Calculated properties

orthorhombic PdNiSi2 in Pmm2, No. 25 (-1.5% strain applied along the [001] axis) was studied in PET-OMat-S (machine-learned potential) (remark: doubtful), where its mean atomic volume equals 13 Å3/atom.
orthorhombic Ba2LaCu3O7 (under 5 GPa) was studied in r2SCAN, where its calculated band gap equals 0.0 eV.
monoclinic GeSi2O6 in C2, No. 5 (-1.2% strain applied along the [001] axis) was studied in PBEsol, where its mean atomic volume equals 13 Å3/atom.
HfTiMo2 in P2/m (at 6 GPa) was studied in PBEsol, where its mean atomic volume equals 16 Å3/atom.
Within SevenNet-0 (machine-learned potential), orthorhombic BaPbZr2O6 in Pmm2, No. 25 is found to have a frequency of the lowest Γ-point optical mode (negative values denote imaginary frequencies) of -78.66 1/cm.
monoclinic Mo4Nb2N3 in C2/m, No. 12 was studied in PBEsol, where its average DOS within approximately ±0.2 eV of the Fermi level equals 0.634 states/eV per atom.
B2 FeCo in Pm-3m, No. 221 was studied in WC, where its average DOS within approximately ±0.2 eV of the Fermi level equals 0.685 states/eV per atom, its mean Fermi velocity ⟨vF⟩ equals 3.552 10⁵ m/s, its spin polarization P close to the Fermi level equals -58.30 % and its maximum local spin moment equals 2.759 μ_B. Experiment gives it an ordered moment of 2.8 μB (for Fe, ordered alloy, approximate, neutron diffraction and magnetization).
orthorhombic FeAsCl in Pmn21, No. 31 (under 2.5 GPa) was studied in r2SCAN0, where its calculated minimum direct band gap equals 2.681 eV.